Calculated properties

ZrNb2Fe5 (space group R3m), element: Nb by r²SCAN → avg. screening shift (Nb 3d5/2) -0.25 eV